Hf₂MoB₂ (P4/mbm) was studied in PBEsol, where its net magnetization equals 0.00 μB/atom.
Sr2HgTeO6 (P21/c) (temperature: 300) was studied in Boltzmann equation in PET-MAD, on a structure that the potential relaxed and DFT didn't, where its Tr(κL)/3 at 300 K (BTE, ML interatomic potential) equals 1.68 W/mK, its lattice thermal conductivity along the most conductive direction at 300 K from the Boltzmann transport equation with a machine-learned potential equals 1.99 W/mK, its lattice contribution to the thermal conductivity at 300 K, minimized over direction (Boltzmann equation, ML interatomic potential) equals 1.43 W/mK, its max-to-min anisotropy ratio of the phonon thermal conductivity at 300 K from BTE calculations with a machine-learned force field equals 1.40, its Tr(κL)/3 of the isotope-pure crystal at 300 K from the phonon Boltzmann equation with an ML interatomic potential equals 1.68 W/mK and its mean relative phonon linewidth at 300 K (BTE, machine-learning potential) equals 3.6 %.
Rb₂AgNbTe₄ (Fddd) was studied in r²SCAN+rVV10 (remark: without LO-TO splitting), where its highest Γ-point phonon frequency equals 264 cm⁻¹.
Within r2SCAN, OsIr₃B (P3m1) is found to have a density ρ of 20.33 g/cm3, an E_coh of 7.19 eV per atom and a N(EF) of 0.655 per eV per atom.